{"formula": "Ca8BiSb5", "sg": "I-4", "case": "neutral Ca interstitial, 28-atom cell, from the pure elements", "xc": "DFT-LDA", "remark": "doubtful: it includes the strain energy of another functional's geometry", "energy of formation [eV]": -0.2}
{"formula": "ScIn₂S₄", "sg": "Imma", "case": "neutral Sc on the In site (4-fold site), 28-atom supercell, elemental reference states", "xc": "rMS-RPBEl", "remark": "doubtful: it includes the strain energy of another functional's geometry", "energy of formation [eV]": -2.9}
{"formula": "Zr2In9", "sg": "P-3", "case": "neutral In vacancy (11-fold site), 33-atom cell, In-rich", "xc": "mBEEF", "remark": "doubtful: it includes the strain energy of another functional's geometry", "energy of formation [eV]": 0.5}
{"formula": "Mg₃Y₃IrPt₂", "sg": "P31m", "case": "neutral interstitial Ir, 27-atom supercell, elemental reference states", "xc": "r2SCAN meta-GGA", "energy of formation [eV]": 1.7}
{"formula": "Cd2HgZnS4", "sg": "P1", "case": "neutral S vacancy (next to 1 Cd, 2 Hg and 1 Zn), 32-atom cell, from the pure elements", "xc": "r2SCAN meta-GGA", "energy of formation [eV]": 1.9}
{"formula": "Sr2MgAu4Ge3", "sg": "P-4m2", "case": "neutral Mg-on-Au antisite (site 3 of 3), 30-atom cell, from the pure elements", "xc": "MACE-MPA-0 (machine-learned potential)", "energy of formation [eV]": 1.2}
{"formula": "Rb₃MnH₅", "sg": "I4/mcm", "case": "neutral Mn vacancy, 36-atom supercell, elemental reference states", "xc": "DFT-LDA", "remark": "not the ground state; doubtful: it includes the strain energy of another functional's geometry", "energy of formation [eV]": -0.6}
{"formula": "Zr₂SnPtSe₈", "sg": "P3m1", "case": "neutral Se vacancy (site 8 of 8), 36-atom supercell, elemental reference states", "xc": "rVV10", "energy of formation [eV]": 1.9}
{"formula": "RbBi₂", "sg": "Fd3̄m", "case": "neutral Rb vacancy, supercell size: 24 atoms, chemical potential limit: Bi-rich", "xc": "MACE-MPA-0 (machine-learned potential)", "energy of formation [eV]": 0.4}
{"formula": "Nb₂TiSiC₄", "sg": "P3m1", "case": "neutral C vacancy (next to 4 Nb), 32-atom supercell, elemental reference states", "xc": "revTPSS", "remark": "doubtful: it includes the strain energy of another functional's geometry", "energy of formation [eV]": 0.1}
{"formula": "Sr₂Au₃Zn₄Al", "sg": "P4̄m2", "case": "neutral Sr vacancy, 30-atom supercell, elemental reference states", "xc": "r2SCAN meta-GGA", "energy of formation [eV]": 3.0}
{"formula": "In₄Ga₃AlSb₈", "sg": "Pm", "case": "neutral Sb vacancy (site 2 of 8), 32-atom supercell, elemental reference states", "xc": "PET-OMAD-S+D3(BJ) (machine-learned potential)", "energy of formation [eV]": 2.3}
{"formula": "Hf₃S₃Se₂Te", "case": "neutral Hf vacancy (next to 5 S and 1 Se) in a sheet, 27-atom supercell, elemental reference states", "xc": "WC", "remark": "doubtful: it includes the strain energy of another functional's geometry", "energy of formation [eV]": 6.4}
{"formula": "Sc2GaAl5N8", "sg": "Cm", "case": "neutral Al vacancy (site 2 of 4), 64-atom cell, from the pure elements", "xc": "r2SCAN meta-GGA", "energy of formation [eV]": 9.6}
{"formula": "Ti₅Ru₂C₃", "sg": "R3̄m", "case": "neutral Ti vacancy (site 1 of 3), 40-atom supercell, elemental reference states", "xc": "PET-OMAD-S (machine-learned potential)", "energy of formation [eV]": 7.8}
{"formula": "Ni₇Ge₄", "sg": "P6̄m2", "case": "neutral Ni on the Ge site (10-fold site), supercell size: 33 atoms, chemical potential limit: Ni-rich", "xc": "SevenNet-l3i5 (machine-learned potential)", "energy of formation [eV]": -0.6}
{"formula": "LaAg₈Zn₄", "sg": "C2/m", "case": "neutral C interstitial, 26-atom supercell, elemental reference states", "xc": "r2SCAN meta-GGA", "energy of formation [eV]": 2.5}
{"formula": "Zr₅Sb₃", "sg": "P6₃/mcm", "case": "neutral Zr vacancy (8-fold site), supercell size: 32 atoms, chemical potential limit: Zr-rich", "xc": "DFT-LDA", "remark": "doubtful: it includes the strain energy of another functional's geometry", "energy of formation [eV]": 1.5}
{"formula": "Ta₂WMoN₄", "sg": "P3m1", "case": "neutral W on the Ta site (site 2 of 2), 32-atom supercell, elemental reference states", "xc": "GAM", "remark": "doubtful: it includes the strain energy of another functional's geometry", "energy of formation [eV]": 1.5}
{"formula": "IrCo₆Ni₅", "sg": "Cmmm", "case": "neutral Ni vacancy (site 3 of 3), 36-atom supercell, elemental reference states", "xc": "r2SCAN meta-GGA", "energy of formation [eV]": 1.7}
{"formula": "TiGeO4", "sg": "Cmmm", "case": "neutral H interstitial, 24-atom cell, from the pure elements", "xc": "DFT (PBEsol)", "remark": "doubtful", "energy of formation [eV]": 0.1}
{"formula": "Pt₇Ge", "sg": "Fm3̄m", "case": "neutral Ge on the Pt site (next to 12 Pt), supercell size: 32 atoms, chemical potential limit: Pt-rich", "xc": "r2SCAN+rVV10", "energy of formation [eV]": 0.6}
{"formula": "CdZn₃Se₂Te₂", "sg": "Pmm2", "case": "neutral Zn vacancy (next to 4 Te), 32-atom supercell, elemental reference states", "xc": "HSE06 hybrid DFT", "remark": "doubtful: it includes the strain energy of another functional's geometry", "energy of formation [eV]": 3.2}
{"formula": "Pb₃SnS₄", "sg": "P2₁/m", "case": "neutral S vacancy (next to 5 Pb and 1 Sn), 32-atom supercell, elemental reference states", "xc": "DFT (PBEsol)", "energy of formation [eV]": 2.1}